Q: What does RPBE//rev-vdW-DF2 give for the cyclo[C(CH2CH3)(SiI)CHCHCHCH](ad) → C2H5C5H4(ad) + SiI(ad) step on the Si termination of IrSi(011) (unit cell with b < a < c) (remark: not checked against measurements; an adsorbate has partly split)?
A: The reaction energy with each species adsorbed separately is -0.14 eV.

Q: What does r²SCAN on r²SCAN+rVV10 geometries give for the reaction Hf-O + CH3OH → Hf-OCH3 + H-O of one molecule with one Hf-O bond in HfO2 (amorphous) (at one 2.25 Å bond picked for a low product, with the attacked Hf bonded to 6 O, and the leaving O to 3 Hf at angles of 106° and 140° to the bond) (remark: the same calculation in r2SCAN+rVV10 missed its lab check on reaction energies; a learned potential made the glass; other bonds change too; the search is unsure in glasses with a metal; the molecule splits at another bond first; the attacked bond doesn't fully break)?
A: The energy of the product minus that of the free molecule plus the empty glass is 0.25 eV.

Q: What does RPBE//rev-vdW-DF2 give for the bond scission of adsorbed RhHCl2 that gives RhCl2* and H* on rhodium (111) (remark: this method puts whole depositions too far uphill)?
A: The reaction energy with each species adsorbed separately is -0.10 eV.

Task: estimate the r²SCAN+rVV10//rev-vdW-DF2 result for COH* → CO* + H* on N/Ti-terminated TiN(100) (remark: not checked against measurements).
Answer: reaction energy with each species adsorbed separately -0.86 eV